Calculated properties

According to HSE06, D019 Ti3In (P63/mmc) has an E_form of -0.15 eV atom⁻¹.
According to rev-vdW-DF2, TaIr (P4/mmm, No. 123) has an E_form of -0.61 eV atom⁻¹.
According to rev-vdW-DF2, CaZrB4 (P6/mmm) has an E_form of -0.62 eV atom⁻¹.
At the r²SCAN level, Hf3SeS5 (R3, No. 146) (remark: doubtful: it includes the strain energy of another functional's geometry) shows an E_form of -1.78 eV atom⁻¹.
According to PBEsol, CuRh2Zn (I-4m2) has an E_form of -0.08 eV atom⁻¹.
According to r²SCAN, MgPb2SnSe4 (P2/m, No. 10) has an E_form of -0.77 eV atom⁻¹.
At the PBEsol level, Al2CO (P-4m2, No. 115) shows an E_form of -1.27 eV atom⁻¹.
At the optB88-vdW level, Ni2ZrGe2 (I4/mmm, No. 139) shows an E_form of -0.49 eV atom⁻¹.
According to r2SCAN+rVV10, MnMg3Se4 (P-42m) (remark: doubtful: it includes the strain energy of another functional's geometry) has an E_form of -1.31 eV atom⁻¹.
According to LDA, SrAgBr6 (P-1) has an E_form of -1.41 eV atom⁻¹.
According to PBEsol, LuInW2O8 (P-3m1, No. 164) has an E_form of -2.31 eV atom⁻¹.
At the RPA@PBEsol level, CrCo2Zn (Fm-3m, No. 225) (remark: doubtful: it includes the strain energy of another functional's geometry) shows an E_form of 0.08 eV atom⁻¹.